Computed values

Na3BiAs6Se12 [P-3] was studied in PBEsol, where its directionally averaged hole effective mass (harmonic mean) equals 0.652 m_0.